Computed values

When orthorhombic BaYF5 (space group #71) is calculated with GGA-PBEsol, the volume is 21.2 Å³ per atom.
When monoclinic ordered Cd0.8Zn0.2S0.2Te0.4Se0.4 (space group #5) is calculated with PET-MAD-S 1.6 (machine-learned potential), the formation energy is -0.69 eV per atom.